Formula; Space group; Case; Theory; Remark; Highest zone-center phonon [cm-1]
TlLi2AsI6; R-3; +2% [0001] uniaxial strain; r2SCAN meta-GGA; without LO-TO splitting; 237